{"formula": "LaAs₂P₃", "sg": "P2₁/m, monoclinic", "xc": "HSE06", "magnetic moment [μB/atom]": 0.00}
{"formula": "Lu₁₆O₁₅Se₈S", "sg": "Cm, monoclinic", "xc": "r²SCANh", "magnetic moment [μB/atom]": 0.00}
{"formula": "sodium peroxide", "sg": "P-62m, hexagonal", "xc": "HSE06", "magnetic moment [μB/atom]": 0.00}
{"formula": "colquiriite-type LiSAF", "xc": "r²SCAN+rVV10", "magnetic moment [μB/atom]": 0.00}
{"formula": "Ga₄PbSb₂Te", "sg": "I-42m, tetragonal", "xc": "HSE06+D3", "magnetic moment [μB/atom]": 0.00}
{"formula": "lanthanum tritelluride", "sg": "Cmcm, orthorhombic", "xc": "vdW-DF-cx", "magnetic moment [μB/atom]": 0.00}
{"formula": "Mg₂₄Zn₇NiTe₃₂", "sg": "R3m, rhombohedral", "xc": "r²SCAN+rVV10", "remark": "the magnetic order is undecided", "magnetic moment [μB/atom]": 0.03}
{"formula": "SmIO₅", "sg": "C2/c, monoclinic", "xc": "r²SCAN+rVV10", "remark": "4f moments left out", "magnetic moment [μB/atom]": 0.00}
{"formula": "G-phase Mg₆Ni₁₆Ge₇", "xc": "r²SCAN", "magnetic moment [μB/atom]": 0.00}
{"formula": "V4Ga2N", "sg": "I41/amd", "xc": "r²SCAN", "magnetic moment [μB/atom]": 0.34}
{"formula": "Mo₃₁O₄₅(TeO₃)", "sg": "R3, rhombohedral", "xc": "r²SCAN+U", "remark": "the magnetic order is undecided", "magnetic moment [μB/atom]": 0.05}
{"formula": "Sc₂Cu₁₇", "sg": "R-3m, rhombohedral", "xc": "r²SCAN", "magnetic moment [μB/atom]": 0.00}
{"formula": "Zn26GaS27", "sg": "F-43m", "xc": "r²SCANh", "remark": "the magnetic order is undecided", "magnetic moment [μB/atom]": 0.01}
{"formula": "monoclinic gallium(III) selenide", "xc": "r²SCANh", "magnetic moment [μB/atom]": 0.00}
{"formula": "Sr₈Hg₇CdS₁₆", "sg": "P-1, triclinic", "xc": "HSEsol", "magnetic moment [μB/atom]": 0.00}
{"formula": "Ag₅Al", "sg": "P-62m, hexagonal", "xc": "r²SCAN", "magnetic moment [μB/atom]": 0.00}
{"formula": "SrMg8Cd7Te4Se12", "sg": "P1", "xc": "HSEsol", "magnetic moment [μB/atom]": 0.00}
{"formula": "TaRu7", "sg": "P-6m2", "xc": "r²SCAN", "magnetic moment [μB/atom]": 0.00}
{"formula": "ScNiSi₃", "sg": "Cmmm, orthorhombic", "xc": "r²SCAN", "magnetic moment [μB/atom]": 0.00}
{"formula": "LiMnTiO4", "sg": "C2/c", "xc": "r²SCAN+U", "magnetic moment [μB/atom]": 0.00}
{"formula": "Y3In5O12", "sg": "Ia-3d", "xc": "r²SCAN", "magnetic moment [μB/atom]": 0.00}
{"formula": "PrLuSe₃", "sg": "Cmcm, orthorhombic", "xc": "r²SCAN+rVV10", "remark": "4f moments left out", "magnetic moment [μB/atom]": 0.00}
{"formula": "Sm₃AgN", "sg": "Pm-3m, cubic", "xc": "r²SCAN", "remark": "4f moments left out", "magnetic moment [μB/atom]": 0.00}
{"formula": "CdBe4Te5", "sg": "I-4", "xc": "HSE06+D3", "magnetic moment [μB/atom]": 0.00}